{"compound": "cubic TaSi", "space_group": "#198", "method": "OFR2", "remark": "doubtful: it includes the strain energy of another functional's geometry", "ΔHf [eV/atom]": -0.43}
{"compound": "trigonal V2Ag2MgBaO8", "space_group": "#147", "method": "HSE06", "ΔHf [eV/atom]": -2.22}
{"compound": "Ti2H", "space_group": "C2/m", "method": "N12", "ΔHf [eV/atom]": -0.21}
{"compound": "orthorhombic InYSe3", "space_group": "#62", "method": "LDA", "ΔHf [eV/atom]": -1.17}